- Pt$_4$AgPdGe$_2$ (Cm): LDA (remark: doubtful: it includes the strain energy of another functional's geometry) formation energy -0.29 eV per atom
- CaZnSe$_2$ (I$\bar{4}$2d): r2SCAN formation energy -1.40 eV per atom